DFT results

orthorhombic PdSi, Al as a dilute alloying solute by r2SCAN → dissolution energy of aluminum -0.78 eV, Al dissolution enthalpy under solute-saturated conditions 0.05 eV, lattice volume change per dissolved aluminum atom 0.5 Å^3
Co3Ir (space group Pm-3m, no. 221), Al as a dilute alloying solute by r2SCAN → dissolution energy of aluminum -1.39 eV, Al dissolution enthalpy under solute-saturated conditions 0.69 eV, lattice volume change per dissolved aluminum atom 1.6 Å^3
CsCl-type FeSi, Al as a dilute alloying solute by r2SCAN → dissolution energy of aluminum -1.07 eV, Al dissolution enthalpy under solute-saturated conditions -0.28 eV, lattice volume change per dissolved aluminum atom 1.0 Å^3
MgNiSi2 (space group P21/m), dilute Al solute by r2SCAN → dissolution energy of aluminum -0.13 eV, Al dissolution enthalpy under solute-saturated conditions 0.66 eV, lattice volume change per dissolved aluminum atom 3.6 Å^3